crystal  symmetry  system  theory  remark  phonon MFP at 50% thermal conductivity accumulation [nm]
rhombohedral ZnInGaO4 (zinc indium gallium oxide)  R3m, rhombohedral  Co at the In position, single-mode relaxation time approximation, ordered lattice, neutral defects, n_def = 1e20 cm⁻³, T = 300 K  r²SCAN + T-matrix and Boltzmann transport  this method missed its lab check; the real, disordered material conducts heat much less well  180